* L12 VRh$_{3}$, +2.4% uniaxial strain along [001], other dimensions held: DFT-HSE06 lowest optical phonon frequency at Γ (imaginary shown as negative) 81.37 cm⁻¹
* Zr$_{5}$Hg (#123): DFT-r2SCAN lowest optical phonon frequency at Γ (imaginary shown as negative) 55.49 cm⁻¹